Formula  Symmetry  Functional  Shear modulus G [GPa]  Tensile modulus [GPa]  Poisson coefficient  Density [g/cc]  Bulk modulus of elasticity [GPa]  A_U
CCrY2Zn  P4/mmm, #123  r²SCAN  65.5  159  0.21  5.27  91.5  0.50